Computed values

With r2SCAN ΔSCF, we obtain for an O atom (of a hydroxyl; neighbours Zn at 1.90 Å (which has 4 O), Zn at 1.95 Å (4 O), Ga at 2.26 Å (5 O); H at 1.005 Å; 1.01 Å from the defect) at interstitial H (charge +1; as a hydroxyl; nearest metals Ga at 2.3 Å, Zn at 2.4 Å, Zn at 2.4 Å, Ga at 2.7 Å and Ga at 3.0 Å) in amorphous In-Ga-Zn-O (In:Ga:Zn = 1:4:1) (remark: a learned potential made the glass; without the cell's charged background, about 0.2 eV higher per unit of positive charge) a core-level O 1s binding-energy shift (relative to its element's mean in the defect-free film) of 0.72 eV.
With HSE06 ΔSCF on r2SCAN geometries, we obtain for Nb on Hf's site next to Sr on Hf's site in monoclinic HfO2 (P21/c) (charge -1, atom: O with 1 Nb at 1.87 Å, 1 Hf at 2.11 Å and 1 Sr at 2.47 Å, 1.9 Å from the defect) (remark: such values missed their lab check) a core-level O 1s binding-energy shift (relative to the same site in the perfect crystal) of -0.07 eV and a core-level O 1s binding-energy shift (relative to the mean over O's sites in the perfect crystal) of -0.33 eV.
With r2SCAN ΔSCF, we obtain for an O atom (neighbours Ga at 1.89 Å (which has 5 O), Ga at 1.91 Å (5 O), In at 2.11 Å (5 O)) in a-In-Ga-O (cation ratio In:Ga = 1:2) (quenched, defect-free, sample ID 5) (remark: not checked against measurements; a learned potential made the glass) a core-level O 1s binding-energy shift (relative to its element's mean in the defect-free film) of -0.13 eV.